{"compound": "Re5Ga", "space_group": "Cmmm", "system": "-3% biaxial strain in the (100) plane", "method": "DFT (PBEsol)", "volume [Å^3/atom]": 14.1}
{"compound": "TiNbMo3", "space_group": "R3m", "method": "hybrid DFT (HSE06)", "volume [Å^3/atom]": 15.9}